Within r2SCAN+rVV10, a 6-atom Ag cluster on a free monolayer of MoS2, with one top S in 16 missing (lowest heaped or upright form) is found to have a shortest intracluster Ag–Ag distance of 2.67 angstrom, a min. distance to a surface sulfur atom of 2.51 angstrom, a cluster charge by Bader (QTAIM) partitioning of 0.78 e, a cluster-projected net spin moment, Hirshfeld scheme of 0.1 μB and a cluster–support adhesion energy, E_adh (gas-phase cluster fixed in the adsorbed geometry as reference, positive for binding) of 4.38 eV.